First-principles data

| compound | space group | method | formation energy [eV per atom] |
|---|---|---|---|
| Bi1 Ga5 Sb4 | R3m | DFT (PBE) | -0.12 |
| silver metagermanate (Ag2GeO3) | Cmc2_1 | DFT (PBEsol) | -0.86 |